DFT results

Within r2SCAN+rVV10, the reaction C2H5* + H* → C2H6(g) (recombinative desorption) at two bonded surface atoms (Al-C2H5 and As-H) on otherwise clean AlAs(110) surface (1.36 nm² cell) (remark: not checked against measurements) is found to have a reaction energy to the separated products of 0.02 eV, a reaction energy to the adsorbed products, before desorption of -0.29 eV and an E_des (product) of 0.31 eV.
Within RPBE//rev-vdW-DF2, hydrogen transfer from cyclo[CH2CH2CH2CH2CH]* to the Al-terminated D0_23-ZrAl3(110) surface, giving cyclo[CH2CH2CH2CHCH]* + H* (remark: not checked against measurements) is found to have a surface reaction energy ΔE, each adsorbate in its own cell of 0.10 eV.